Formula; Space group; System; Method; Remark; Result
NiPtAg2Cu4; P4/mmm, tetragonal; superlattice with 1/1 periodicity; LDA; -; mean density of states in a window of roughly ±0.4 eV centred on EF 0.400 states/eV per atom
ZrTaSi2; Pmn21, orthorhombic; -; r2SCAN; doubtful: it includes the strain energy of another functional's geometry; heat of formation -0.7 eV/atom